Crystal	Symmetry	Case	Method	Result
SrNiGe3	I4mm	(100) surface, 4.3 Å film	PET-OMat-S (machine-learned potential)	surface energy 0.69 J/m2
Sr2MgRh4Ge3	C222	Bi substituting for Ge (4-fold site), 1 in 9	DFT (PBEsol)	density of states within about 0.4 eV of the Fermi level 0.441 states/eV per atom
Nb2PdPtGe2	Pmc2_1	-	PET-OMat-S (machine-learned potential)	bulk modulus 187 GPa
La3HfSb5	P6_3/mcm	neutral vacant Sb site (Va_Sb) (7-fold site), calculated in a cell of 36 atoms	r2SCAN meta-GGA	density of states within about 0.4 eV of the Fermi level 0.282 states/eV per atom